{"compound": "hexagonal TiPdNiAl", "space_group": "P6̄m2, #187", "system": "(101̄0)-plane biaxial strain: +2%", "method": "PET-OMat-S (machine-learned potential)", "energy relative to the unstrained cell [meV/atom]": 8.508, "mean in-plane stress, positive in tension [GPa]": 4.550}
{"compound": "pyrochlore Gd₂Sn₂O₇", "system": "strained +3.6% in shear between [110] and [001]", "method": "rigid-ion Morse (force field)", "energy relative to the unstrained cell [meV/atom]": 4.684, "shear stress [GPa]": 3.102}
{"compound": "tetragonal Hf₃NbO₈", "space_group": "P4̄m2, #115", "system": "(001)-plane biaxial strain: -1.5%", "method": "DFT-PBEsol", "energy relative to the unstrained cell [meV/atom]": 9.708, "mean in-plane stress, positive in tension [GPa]": -9.639}
{"compound": "trigonal KMnVF₆", "space_group": "P312, #149", "system": "(0001) biaxial strain, ε∥ = -3%, ε⊥ = 0", "method": "CHGNet 0.3.0 (machine-learned potential)", "energy relative to the unstrained cell [meV/atom]": 7.541, "mean in-plane stress, positive in tension [GPa]": -2.645}
{"compound": "ZrSe3", "system": "sheet, +4.8% biaxial strain in its plane", "method": "DFT (r2SCAN)", "energy relative to the unstrained cell [meV/atom]": 37.45, "mean in-plane stress, positive in tension [N/m]": 4.409}
{"compound": "monoclinic BaSr₃Pt₄Te₄", "space_group": "C2/m, #12", "system": "uniaxial strain ∥ [010]: +0.5%", "method": "r2SCAN+D3(BJ)-ATM", "energy relative to the unstrained cell [meV/atom]": 0.157, "uniaxial stress, positive in tension [GPa]": 0.413}
{"compound": "monoclinic SnGeSSe", "space_group": "P2₁/m, #11", "system": "(001)-plane biaxial strain: -2%", "method": "r2SCAN+rVV10", "energy relative to the unstrained cell [meV/atom]": 6.148, "mean in-plane stress, positive in tension [GPa]": -2.019}
{"compound": "trigonal ordered In₀.₅Ga₀.₅P", "space_group": "P3m1, #156", "system": "(0001)-plane biaxial strain: -3%", "method": "DFT-PBEsol", "energy relative to the unstrained cell [meV/atom]": 21.79, "mean in-plane stress, positive in tension [GPa]": -5.268}
{"compound": "pyrite-type PbO₂", "space_group": "Pa3̄, #205", "system": "(001) biaxial strain, ε∥ = +1%, ε⊥ = 0", "method": "WC", "energy relative to the unstrained cell [meV/atom]": 2.394, "mean in-plane stress, positive in tension [GPa]": 2.868}
{"compound": "monoclinic Bi₂WO₆", "space_group": "C2/m, #12", "system": "uniaxial strain ∥ [010]: -1.5%", "method": "PET-OMat-S+D3(BJ) (machine-learned potential)", "energy relative to the unstrained cell [meV/atom]": 3.180, "uniaxial stress, positive in tension [GPa]": -4.823}
{"compound": "orthorhombic Pt₃Ni₂CuAl₆", "space_group": "Cmmm, #65", "system": "(001)-plane biaxial strain: -1.5%", "method": "PET-OMat-S (machine-learned potential)", "energy relative to the unstrained cell [meV/atom]": 1.147, "mean in-plane stress, positive in tension [GPa]": -0.907}
{"compound": "cubic Y₂Ir₆B", "space_group": "Fm3̄m, #225", "system": "(001)-plane biaxial strain: +2%", "method": "DFT (r2SCAN)", "remark": "doubtful", "energy relative to the unstrained cell [meV/atom]": 14.37}